Simulation summary

HSE06 hybrid DFT gives ordered Mg0.75Zn0.25O (P-43m, No. 215) (under an applied pressure of 8 GPa) a calculated band gap of 4.61 eV.